DFT-r2SCAN predicts that Pb-doped Al Σ5 (210)[001] symmetric tilt grain boundary (fcc) (substituting on the most compressed Al site, one solute atom per 0.89 nm²) (remark: this method missed its lab check) has a segregation energy ΔE_seg from a bulk Al substitutional site (negative if bound) of -0.05 eV.